DFT (PBE) gives the point defect B_C (site 4 of 6) in WSi2C3 [P3m1, No. 156] (1 of 24 replaced) a DOS near EF (about ±0.4 eV) of 0.283 states/eV per atom.
DFT (PBE) gives the point defect V_Mg^{0} (site 1 of 2) in magnesium zinc oxide Mg3ZnO4 [Cmmm, No. 65] (vs. pure elements, 32 atoms/cell) (remark: doubtful: it includes the strain energy of another functional's geometry) an E_f of 7.28 eV.
DFT (PBEsol) predicts that the (11-20) surface of AgGaSeTe [P3m1, No. 156] (film 5.8 angstroms in thickness) has an electron affinity of 4.37 eV.
PET-OMat-S+D3(BJ) (machine-learned potential) gives the point defect Se_Te^{0} (site 1 of 2) in Mo2SSeTe2 [P3m1, No. 156] (vs. pure elements, 24 atoms/cell) an E_f of -0.71 eV.
optB88-vdW predicts that the point defect P_S in W2SSe3 [P3m1, No. 156] (1 of 4 replaced) (remark: doubtful: it includes the strain energy of another functional's geometry) has an energy of substitution of 1.69 eV.
DFT (PBEsol) predicts that the point defect Ge_Si^{0} (next to 2 C) in Si2CGe [P-4m2, No. 115] (vs. pure elements, 32 atoms/cell) has an E_f of 0.41 eV.
DFT (LDA) predicts that Na2BrCl [P4/mmm, No. 123] (remark: doubtful: it includes the strain energy of another functional's geometry) has a formation energy referenced to the Fm-3m phases of NaCl and NaBr of 12.79 meV atom⁻¹.
DFT (PBEsol) gives the point defect As_Nb^{0} (site 2 of 2) in niobium molybdenum arsenide NbMoAs2 [P-3m1, No. 164] (32-atom simulation cell) an average outward relaxation of the first-neighbor shell around the defect of 0.034 Å and a largest displacement magnitude among host-lattice atoms of 0.238 Å.